Calculated properties

ωB97M-V//ωB97X-D3(BJ) gives the gas-phase dissociative ionization e⁻ + GeH3(tBu) → GeH2(tBu) + H⁺ + 2 e⁻ (remark: not checked against measurements) a thermochemical threshold at 0 K of 17.02 eV.

r2SCAN+rVV10 gives the reaction O-H* + InMe3 → O-InMe2* + CH4 (InMe3 = trimethylindium) on amorphous HfO<sub>2</sub> surface bearing 6.7 OH groups per nm² (slab cell with a surface area of 1.19 nm²) (remark: one patch of a glass that a learned potential made) a q<sub>Bader</sub> of the reacting H atom at the transition state of 0.47 e, a q<sub>Bader</sub> of the reacting In atom at the transition state of 1.39 e and a q<sub>Bader</sub> of the reacting C atom at the transition state of -0.43 e.

r2SCAN-D4/SMD//B3LYP-D4 gives Si-N bond breaking by H2O (aqueous, Si3N4 cluster model Si(NH<sub>2</sub>)<sub>2</sub>F-NH<sub>2</sub>) (associative route in pure H₂O, 3 explicit waters in addition to the reactants) (remark: this method missed its lab check) a ΔG<sub>PC</sub> relative to isolated reactants (T = 25 °C) of -80.1 kJ mol⁻¹.

r2SCAN gives SrNi2Sb2 (I4/mmm) (r2SCAN structure) a ballistic-limit conductance per cross-sectional area, current crossing the (001) plane of 0.553 ×10¹⁵ S/m², a ballistic-limit conductance per cross-sectional area, current crossing the (100) plane of 0.495 ×10¹⁵ S/m², a ballistic-limit conductance per cross-sectional area, current crossing the (110) plane of 0.484 ×10¹⁵ S/m², a ballistic-limit conductance per cross-sectional area, current crossing the (101) plane of 0.512 ×10¹⁵ S/m² and a ballistic-limit conductance per cross-sectional area, current crossing the (111) plane of 0.497 ×10¹⁵ S/m².

RPBE gives diffusion of the Ni self-interstitial along the metastable form of the coincidence interface of NiAl(110) with N-terminated wurtzite AlN(000-1) (matched at 8:11 surface cells, rotated by 12.4°, AlN strained by 3.7% and -2.7%) (remark: the same calculation in r2SCAN missed its lab check; an idealized interface; the defect's lowest form includes an antisite, and might come apart; a path might leave an antisite behind; may depend on the cell's width; the clean interface may be only metastable) a diffusion barrier along [001] of 1.98 eV, a lowest activation energy for migration along the boundary minus that in the bulk of 0.56 eV and a migration barrier in the easiest direction minus the bulk's, plus the segregation energy of -2.74 eV.

r2SCAN+rVV10 predicts that HfCp(NMe2)3 adsorbed on chlorinated rutile TiO2(110), with 2.6 terminal Cl and 2.6 bridging Cl per nm² (adsorbed as the whole molecule, 0.87 per square nanometre) (remark: the gap nearly closes, so it's sensitive to the cell and method) has a shortest nonbonded H···Ti distance between adsorbate H and surface Ti of 2.85 angstrom, a largest Hf-N bond length change upon adsorption of 0.035 angstrom, a largest Hf-C bond length change upon adsorption of -0.032 angstrom and a largest C-N bond length change upon adsorption of -0.014 angstrom.

DD-PBE0 gives a water interstitial (H2O or 2 OH) in a-InGaZnO<sub>4</sub> (low density, 5.53 g cm⁻³) (mean over sites beside voids, Fermi level at the conduction band minimum, against water vapour) (remark: a learned potential made the glass; not checked against measurements, and a related check on crystals missed; without dispersion) a formation energy (charge 0, as two hydroxyls) of -1.12 eV and a formation energy (charge 0, as a whole molecule) of -0.73 eV.

r2SCAN on r2SCAN+rVV10 geometries predicts that a Cl atom (bonded to Si) of intact adsorbed SiMe2Cl2 on clean Si(100)-p(2×2) with buckled dimers (coverage = 0.85/nm2) (remark: at best metastable, as a reacted form is lower) has a Cl Bader charge (ground state) of -0.76 e, an atoms-in-molecules (AIM) charge on Cl with the core vacancy present and its charge counted of 0.02 e and an adsorbate Bader electron gain in the core-hole state (overstates charge transfer) of 0.16.

RPBE ΔSCF on r2SCAN+rVV10 geometries predicts that a surface Ni atom (bonded to 4 Si, and to C and Ga of the adsorbate; 0.4 Å above the adsorbate-free surface's top heavy atom) beside intact adsorbed GaEt3 on pristine (010) facet of Pnma NiSi (smallest lattice constant b) (coverage = 0.89/nm2) (remark: its lab check passed, but had no case like this; the thin slab distorts; the surface is metastable, as it has a lower form; partly dissociated, with a bond stretched by over 18%; its calibration, in a metal, may not carry over; at best metastable, as a reacted form is lower) has an E<sub>B</sub>(Ni 2p3/2) (E<sub>F</sub> = 0, calibrated to one experimental line) of 853.16 eV.

HSE06-D3//r2SCAN+rVV10 predicts that hexafluorobutadiene adsorbed on α-cristobalite SiO2(101) with 4.9 Si-CH3 per nm² (coverage 0.61 per nm², reacted: C5H3F6 (with CH3 from the surface, on Si)) (remark: not checked against measurements; other products may be lower) has an energy of reactive adsorption from the gas phase, negative for exothermic adsorption of -0.86 eV.

r2SCAN+rVV10 predicts that initially bare wurtzite ZnO(10-10), after replacing 6.0 O per nm² by 2 Br each (1.34 nm² cell) has a VBM position of the slab on the absolute vacuum scale of -6.41 eV and a lowest unoccupied state of the slab, referenced to the vacuum level of -5.79 eV.

RPBE gives a F interstitial in Co (#225) (FM, other low-energy site, F–Co CN = 6, distance to nearest ideal Co site = 1.78 Å) a net Bader charge of fluorine of -0.78 e, a F Bader volume of 7.7 Å3, a local magnetic moment on F of 0.14 Bohr magnetons and a defect-induced change in the total magnetic moment of 0.2 Bohr magnetons.

PBEsol predicts that V_Al–V_Sc complex in Al<sub>2</sub>Sc (#227) (remark: the same calculation in r2SCAN missed its lab check on diffusion in compounds) has an E<sub>f</sub>,eff (300 °C, stoichiometric composition) of 3.42 eV.

transition-state theory on rev-vdW-DF2//r2SCAN+rVV10 predicts that HfCl4 adsorbed on a full inhibitor layer of p-toluidine (bound by toluidine → C7H8N* + ½ H2; 2.0 per nm²), less one molecule per cell, on clean (110) facet of W (supercell area 1.48 nm², p<sub>gas</sub> = 10 Pa) (remark: not checked against measurements; with estimated vibrations) has a log10 θ<sub>mol</sub>,eq (fractional, non-reactive) at 250 °C of 0.0.

LAK predicts that cubic LuCu<sub>5</sub> (r2SCAN-optimized geometry) has a v<sub>F</sub> (Fermi-surface average) of 4.45 ×10⁵ m/s.

r2SCAN on r2SCAN+rVV10 geometries predicts that a C atom (in C2H2F3O2; bonded to H, 2 O and C) of reacted CF3COOH (turned into C2H2F3O2 (with H from the slab, on Ru)) on H-covered Ru(0001) (θ = 1 ML, fcc sites) (coverage = 0.99/nm2) (remark: other products may be lower) has a C Bader charge (ground state) of 1.12 e, an atoms-in-molecules (AIM) charge on C with the core vacancy present and its charge counted of 0.00 e and an adsorbate Bader electron gain in the core-hole state (overstates charge transfer) of 0.43.

PBE0-D3(BJ)/SMD//B3LYP-D4 with 12 explicit outer waters predicts that the aqueous equilibrium [HfF2(OH)4]²⁻ + HF ⇌ [HfF3(OH)3]²⁻ + H2O (remark: not checked against measurements, and ωB97M-V/SMD's mean absolute error on binding constants is 1.8 log units) has a log10 equilibrium constant (25 °C) of 8.3.

r2SCAN+rVV10 predicts that MeSH adsorbed on β-Si3N4(0001) with 6.0 NH2 and 6.0 NH per nm² (coverage 0.67 per nm², intact) has an adsorbate net charge from Bader analysis of -0.01 e and a shift in the local vacuum level above the surface upon adsorption of -0.03 eV.

PBEsol gives Ta_3/Gr (lowest-lying isomer found, unreacted with the support) (remark: the same calculation in r2SCAN+rVV10 missed its lab check) an average adatom–adatom binding energy per atom of the cluster, isolated-adatom reference (positive = attractive) of 2.88 eV, a binding energy of one atom to the rest of the adsorbed cluster, relative to an isolated adatom (positive if bound) of 4.96 eV, a formation energy per atom relative to the bulk metal of 3.86 eV and a mean adsorption energy per atom relative to free atoms (positive = exothermic) of 5.07 eV.

PBE0-D3(BJ)//ωB97X-D3(BJ) gives the gas-phase dissociative ionization e⁻ + Ir(Me-amd) → Ir + Me-amd⁺ (rearranged) + 2 e⁻ (Me-amd: N,N'-dimethylacetamidinato) (remark: not checked against measurements; includes a large, rough spin-orbit shift) a thermochemical threshold at 0 K of 11.12 eV.

optB88-vdW//rev-vdW-DF2 predicts that the reaction AlH(Cp)* → Al(Cp)* + H* on Al-terminated Al3Ta(110) (remark: this method puts whole depositions too far uphill) has a ΔE<sub>r</sub> (each adsorbed species calculated separately) of 0.58 eV.

PBE0-D3(BJ)//ωB97X-D3(BJ) gives the pre-reaction complex of the gas-phase protolysis HfF<sub>4</sub> + HCOOH → Hf(HCOO)F<sub>3</sub> + HF (S = 0) (remark: not checked against measurements) a relative enthalpy ΔH at 298 K (isolated reactants taken as zero) of -92.7 kJ mol⁻¹.

r2SCAN+rVV10 gives MoO2Cl2 adsorbed on a full inhibitor layer of isopropanol (bound by iPrOH → C3H7O* + ½ H2; 3.9 per nm²), less one molecule per cell, on clean (110) facet of Mo (slab cell with a surface area of 1.54 nm²) (remark: not checked against measurements; the inhibitors move aside, over an unknown barrier) a non-dissociative adsorption energy (negative if bound) of -4.54 eV.

r2SCAN+rVV10 gives tetragonal (P42/nmc) ZrO2 with Zn on 3.12% of the cation sites and compensating vacancies on 1.56% of the O sites (stress-free, one quasi-random Zr31ZnO63 cell) (remark: not checked against measurements) a shortest edge length of the pseudo-cubic unit cell of 5.083 angstrom, a second-longest pseudocubic lattice parameter of 5.083 angstrom and a maximum pseudocubic lattice parameter of 5.192 angstrom.